DFT results

When S2Se3TeW3 (Cm, no. 8) (under +6.75% shear between [100] and [010]) is calculated with HSE06+D3, the average nearest-neighbor distance is 2.448 angstrom, the shortest Se–neighbor distance in the first coordination shell is 2.486 angstrom and the largest Se–ligand distance in the first coordination shell is 2.556 angstrom.